Calculated properties

Crystal, System, Theory, Remark, "Trap energy ET − EV for the +1/0 transition, with respect to the Al0.25Ga0.75As valence band [eV]", Distance below the Al0.25Ga0.75As CBM of the Fermi level at which charge states +1 and 0 have equal formation energy [eV], "Trap energy ET − EV for the 0/-1 transition, with respect to the GaAs valence band [eV]", Distance below the GaAs CBM of the Fermi level at which charge states 0 and -1 have equal formation energy [eV], "Trap energy ET − EV for the 0/-1 transition, with respect to the Al0.25Ga0.75As valence band [eV]", Distance below the Al0.25Ga0.75As CBM of the Fermi level at which charge states 0 and -1 have equal formation energy [eV]
an As vacancy near the interface of pseudomorphic Al0.25Ga0.75As on GaAs(001), "7.8 Å into the Al0.25Ga0.75As from interface 2, at a site bonded to 1 Al + 3 Ga", HSE06, one site in one model; a metastable level; this method missed its lab check, 0.81, 0.76, 0.62, 0.63, 0.76, 0.81